Calculated properties

| crystal | space group | system | functional | wire-grid PER at 248 nm [dB] | optical transmission through the wire-grid polarizer (WGP) at 248 nm [%] |
|---|---|---|---|---|---|
| Ag25Bi3O18 | P-3 | gap: own, wavelength: 248, period: 100, width: 30, height: 150 | Meep, on r2SCAN+rVV10 | 24.4 | 44 |
| rhombohedral germanium telluride | - | - | Meep, on r2SCAN+D4 with the gap of HSE06 | 20.2 | 49 |
| Fe6VGe | R-3m, #166 | - | Meep, on r2SCAN | 24.0 | 48 |
| PdPr2Si3 | P6/mmm, #191 | - | Meep, on r2SCAN | 27.9 | 45 |